Calculated properties

According to r2SCAN with HSE06 band edges, the Co_C defect in 4H-SiC (Wyckoff site 2a, coordination number 4 with Si ligands, mean distance 1.89 Å, each chemical potential equal to the energy per atom of the pure element) (remark: not checked against measurements) has a formation energy (EF = Eg/2) of 4.56 eV and a most stable charge state with the Fermi level at midgap of 1 e.

According to rev-vdW-DF2 with HSE06 band edges, the Ce_Zn defect in ZnO (each chemical potential set to the energy per atom of the pure element) (remark: not checked against measurements) has a formation energy (EF = Eg/2) of -4.92 eV and a most stable charge state with the Fermi level at midgap of 2 e.

According to HSE06, Sb on Ga's site in ZnInGaO4 (R3m) (with the pure elements as reservoirs) (remark: not checked against measurements) has a formation energy (EF = Eg/2) of 1.52 eV, a most stable charge state with the Fermi level at midgap of 2 e, an energy of formation for net charge +2 with the electron chemical potential at the VBM of -1.51 eV and an energy of formation for net charge 0 with the electron chemical potential at the VBM of 3.92 eV.

At the rev-vdW-DF2 with HSE06 band edges level, the Ruᵢ defect in GaP (each chemical potential set to the energy per atom of the pure element) (remark: a lower state may be missing; not checked against measurements) shows a formation energy (EF = Eg/2) of 3.31 eV and a most stable charge state with the Fermi level at midgap of 0.00 e.

According to r2SCAN with HSE06 band edges, the H_O defect in orthorhombic Si₂ON₂ (No. 36) (each chemical potential set to the energy per atom of the pure element) (remark: not checked against measurements) has a formation energy (EF = Eg/2) of 6.41 eV and a most stable charge state with the Fermi level at midgap of 1 e.

According to rev-vdW-DF2 with HSE06 band edges, the Hf_Ti defect in rutile TiO₂ (No. 136) (each chemical potential set to the energy per atom of the pure element) (remark: not checked against measurements) has a formation energy (EF = Eg/2) of -0.82 eV and a most stable charge state with the Fermi level at midgap of 0.00 e.

At the HSE06 level, the Taᵢ defect in Y₃Al₅O₁₂ garnet (each chemical potential set to the energy per atom of the pure element) (remark: a lower state may be missing; a hybrid suits this metal reservoir poorly; not checked against measurements) shows a formation energy (EF = Eg/2) of 3.92 eV, a most stable charge state with the Fermi level at midgap of 4 e, an energy of formation for net charge +4 with the electron chemical potential at the VBM of -8.66 eV, an energy of formation for net charge +3 with the electron chemical potential at the VBM of -4.76 eV, an energy of formation for net charge +2 with the electron chemical potential at the VBM of -0.21 eV and an energy of formation for net charge +1 with the electron chemical potential at the VBM of 4.92 eV.

At the HSE06 level, the Ce_In defect in c-In₂O₃ (Wyckoff position 24d, 6 O neighbors, mean distance 2.19 Å, chemical potentials referenced to the elemental phases (Δμi = 0)) (remark: a lower state may be missing; a hybrid suits this metal reservoir poorly; not checked against measurements) shows a formation energy (EF = Eg/2) of -6.35 eV, a most stable charge state with the Fermi level at midgap of 1 e and an energy of formation for net charge +1 with the electron chemical potential at the VBM of -7.66 eV.

At the r2SCAN with HSE06 band edges level, the Clᵢ defect in MgAl₂O₄ spinel (No. 227) (each chemical potential set to the energy per atom of the pure element) (remark: a lower state may be missing; not converged with the cell's size; the guest may have taken a host atom's site; not checked against measurements) shows a formation energy (EF = Eg/2) of 6.32 eV and a most stable charge state with the Fermi level at midgap of 0.00 e.

At the r2SCAN with HSE06 band edges level, the Hᵢ defect in cuprite Cu₂O (each chemical potential set to the energy per atom of the pure element) (remark: not checked against measurements) shows a formation energy (EF = Eg/2) of 0.96 eV and a most stable charge state with the Fermi level at midgap of 0.00 e.

At the r2SCAN with HSE06 band edges level, the As_Zr defect in polar orthorhombic ZrO₂ (each chemical potential set to the energy per atom of the pure element) (remark: not checked against measurements) shows a formation energy (EF = Eg/2) of 8.33 eV and a most stable charge state with the Fermi level at midgap of -1 e.

At the HSE06 level, the Crᵢ defect in triclinic ordered GeSe₀.₇₅S₀.₂₅ (No. 2) (chemically ordered alloy, elemental reservoirs (Δμi = 0 for all species)) (remark: a lower state may be missing; a hybrid suits this metal reservoir poorly; not checked against measurements) shows a formation energy (EF = Eg/2) of 0.85 eV, a most stable charge state with the Fermi level at midgap of 1 e, an energy of formation for net charge +2 with the electron chemical potential at the VBM of -0.56 eV, an energy of formation for net charge +1 with the electron chemical potential at the VBM of 0.11 eV and an energy of formation for net charge 0 with the electron chemical potential at the VBM of 1.08 eV.

At the HSE06 level, the Li_Al defect in CuAu-ordered Ga₀.₅Al₀.₅As (chemically ordered alloy, elemental reservoirs (Δμi = 0 for all species)) (remark: not checked against measurements) shows a formation energy (EF = Eg/2) of 1.32 eV, a most stable charge state with the Fermi level at midgap of -2 e, an energy of formation for net charge 0 with the electron chemical potential at the VBM of 2.52 eV, an energy of formation for net charge -1 with the electron chemical potential at the VBM of 2.67 eV and an energy of formation for net charge -2 with the electron chemical potential at the VBM of 3.17 eV.

According to HSE06, the F_O defect in rutile GeO₂ (each chemical potential set to the energy per atom of the pure element) (remark: not checked against measurements) has a formation energy (EF = Eg/2) of -0.92 eV, a most stable charge state with the Fermi level at midgap of 1 e and an energy of formation for net charge +1 with the electron chemical potential at the VBM of -2.82 eV.

According to HSE06, the Ge_S defect in wurtzite CdS (each chemical potential set to the energy per atom of the pure element) (remark: not checked against measurements) has a formation energy (EF = Eg/2) of 4.16 eV, a most stable charge state with the Fermi level at midgap of 1 e, an energy of formation for net charge +4 with the electron chemical potential at the VBM of 0.48 eV, an energy of formation for net charge +2 with the electron chemical potential at the VBM of 2.02 eV, an energy of formation for net charge +1 with the electron chemical potential at the VBM of 3.04 eV and an energy of formation for net charge 0 with the electron chemical potential at the VBM of 4.23 eV.

At the rev-vdW-DF2 with HSE06 band edges level, the Si_In defect in cubic ordered In₀.₇₅Al₀.₂₅As (No. 215) (chemically ordered alloy, elemental reservoirs (Δμi = 0 for all species)) (remark: not checked against measurements) shows a formation energy (EF = Eg/2) of 0.29 eV and a most stable charge state with the Fermi level at midgap of 1 e.

At the r2SCAN with HSE06 band edges level, the Agᵢ defect in β-Ga₂O₃ (each chemical potential set to the energy per atom of the pure element) (remark: a lower state may be missing; not checked against measurements) shows a formation energy (EF = Eg/2) of 3.55 eV and a most stable charge state with the Fermi level at midgap of 1 e.

At the r2SCAN with HSE06 band edges level, the Au_Al defect in monoclinic ordered In₀.₁₂₅Al₀.₈₇₅N (No. 8) (chemically ordered alloy, 4b position with a first shell of 4 N at a mean radius of 1.90 Å, each μ fixed at its elemental-phase value) (remark: not checked against measurements) shows a formation energy (EF = Eg/2) of 7.80 eV and a most stable charge state with the Fermi level at midgap of -1 e.

At the r2SCAN with HSE06 band edges level, the Ta_Si defect in beta-Si₃N₄ (each chemical potential set to the energy per atom of the pure element) (remark: not checked against measurements) shows a formation energy (EF = Eg/2) of 2.51 eV and a most stable charge state with the Fermi level at midgap of 1 e.

According to HSE06, the Si_Sb defect in GaSb (each chemical potential set to the energy per atom of the pure element) (remark: an unsure finite-size correction; not checked against measurements) has a formation energy (EF = Eg/2) of 0.53 eV, a most stable charge state with the Fermi level at midgap of -1 e and an energy of formation for net charge -1 with the electron chemical potential at the VBM of 0.97 eV.

According to rev-vdW-DF2 with HSE06 band edges, W on Hf's site in monoclinic HfO2 (P21/c) (with the pure elements as reservoirs) (remark: not checked against measurements) has a formation energy (EF = Eg/2) of 5.29 eV and a most stable charge state with the Fermi level at midgap of 2 e.

At the r2SCAN+rVV10 with HSE06 band edges level, the Al_Mo defect in 2H-MoS₂ (each chemical potential set to the energy per atom of the pure element) (remark: not checked against measurements) shows a formation energy (EF = Eg/2) of 2.82 eV and a most stable charge state with the Fermi level at midgap of -1 e.

At the r2SCAN+rVV10 with HSE06 band edges level, the K_W defect in 2H-WS₂ (No. 194) (each chemical potential set to the energy per atom of the pure element) (remark: not converged with the cell's size; not checked against measurements) shows a formation energy (EF = Eg/2) of 6.62 eV and a most stable charge state with the Fermi level at midgap of -1 e.

According to r2SCAN with HSE06 band edges, H on O's site in HfZrO4 (P-1) (an ordered alloy, on the 2i site with 1 Hf + 2 Zr + 1 O neighbours at a mean 2.20 Å, with the pure elements as reservoirs) (remark: not checked against measurements) has a formation energy (EF = Eg/2) of 3.83 eV and a most stable charge state with the Fermi level at midgap of 1 e.

According to HSE06, the Mo_B defect in h-BN (each chemical potential set to the energy per atom of the pure element) (remark: a hybrid suits this metal reservoir poorly; not checked against measurements) has a formation energy (EF = Eg/2) of 6.97 eV, a most stable charge state with the Fermi level at midgap of 1 e, an energy of formation for net charge +2 with the electron chemical potential at the VBM of 3.80 eV, an energy of formation for net charge +1 with the electron chemical potential at the VBM of 4.21 eV, an energy of formation for net charge 0 with the electron chemical potential at the VBM of 7.13 eV and an energy of formation for net charge -1 with the electron chemical potential at the VBM of 10.98 eV.

According to HSE06, interstitial As in cubic Y2O3 (Ia-3) (with the pure elements as reservoirs) (remark: a lower state may be missing; not checked against measurements) has a formation energy (EF = Eg/2) of 4.38 eV, a most stable charge state with the Fermi level at midgap of 3 e, an energy of formation for net charge +3 with the electron chemical potential at the VBM of -4.11 eV, an energy of formation for net charge +1 with the electron chemical potential at the VBM of 1.69 eV, an energy of formation for net charge -1 with the electron chemical potential at the VBM of 8.70 eV and an energy of formation for net charge -3 with the electron chemical potential at the VBM of 16.77 eV.

At the HSE06 level, the W_Ti defect in cubic SrTiO₃ (No. 221) (each chemical potential set to the energy per atom of the pure element) (remark: a hybrid suits this metal reservoir poorly; not checked against measurements) shows a formation energy (EF = Eg/2) of 1.07 eV, a most stable charge state with the Fermi level at midgap of 2 e and an energy of formation for net charge +2 with the electron chemical potential at the VBM of -2.26 eV.

At the HSE06 level, interstitial P in 1T-HfS2 (P-3m1) (with the pure elements as reservoirs) (remark: a lower state may be missing; the guest may have taken a host atom's site; not checked against measurements) shows a formation energy (EF = Eg/2) of 1.21 eV, a most stable charge state with the Fermi level at midgap of 3 e and an energy of formation for net charge +3 with the electron chemical potential at the VBM of -1.55 eV.

At the HSE06 level, interstitial Cu in wurtzite BeO (P63mc) (with the pure elements as reservoirs) (remark: a lower state may be missing; not checked against measurements) shows a formation energy (EF = Eg/2) of 7.86 eV, a most stable charge state with the Fermi level at midgap of 1 e, an energy of formation for net charge +3 with the electron chemical potential at the VBM of 0.85 eV, an energy of formation for net charge +2 with the electron chemical potential at the VBM of 0.96 eV, an energy of formation for net charge +1 with the electron chemical potential at the VBM of 3.07 eV and an energy of formation for net charge -1 with the electron chemical potential at the VBM of 17.72 eV.

According to HSE06, vanadium substituting for Zr in rhombohedral ordered PbZr₀.₅Ti₀.₅O₃ (No. 160) (each chemical potential set to the energy per atom of the pure element) (remark: a hybrid suits this metal reservoir poorly; not checked against measurements) has a formation energy (EF = Eg/2) of 2.69 eV, a most stable charge state with the Fermi level at midgap of 0.00 e, an energy of formation for net charge +1 with the electron chemical potential at the VBM of 0.90 eV, an energy of formation for net charge 0 with the electron chemical potential at the VBM of 2.69 eV, an energy of formation for net charge -1 with the electron chemical potential at the VBM of 4.98 eV and an energy of formation for net charge -2 with the electron chemical potential at the VBM of 7.97 eV.

At the r2SCAN with HSE06 band edges level, F on O's site in MgO (Fm-3m) (with the pure elements as reservoirs) (remark: not checked against measurements) shows a formation energy (EF = Eg/2) of -0.24 eV and a most stable charge state with the Fermi level at midgap of 1 e.

At the r2SCAN+rVV10 with HSE06 band edges level, N on Se's site in GeAsSe (Pnna) (with the pure elements as reservoirs) (remark: not checked against measurements) shows a formation energy (EF = Eg/2) of 2.14 eV and a most stable charge state with the Fermi level at midgap of -1 e.